First-principles data

[HSE06] wurtzite ZnO (P63mc), Ag on Zn's site next to Li on Zn's site, charge 0, spin 1, about Cs symmetry, nucleus: Ag with 4 O at 2.10 to 2.12 Å, part of the defect and with the most spin (remark: transition-metal guests' couplings missed their lab check; the orbital term is left out, and may be large): b(¹⁰⁷Ag) (A∥ = a + 2b) = -8.15 MHz
[DD-PBE0 on HSE06 geometries] C (Fd-3m), Ag on C's site, charge +1, spin 1, about C3v symmetry, nucleus: Ag with 12 C at 1.89 to 2.59 Å, part of the defect, 1.89 Å from the atom with the most spin (remark: transition-metal guests' couplings missed their lab check; the orbital term is left out, and may be large): b(¹⁰⁷Ag) (A∥ = a + 2b) = 21.8 MHz
[PBEsol on HSE06 geometries] β-Ga2O3 (C2/m), Ag on Ga's site, charge 0, spin 1, on the Ga site with 6 O at a mean 2.00 Å, about Cs symmetry, nucleus: Ag with 6 O at 2.08 to 2.18 Å, part of the defect and with the most spin (remark: transition-metal guests' couplings missed their lab check; the orbital term is left out, and may be large): b(¹⁰⁷Ag) (A∥ = a + 2b) = 2.64 MHz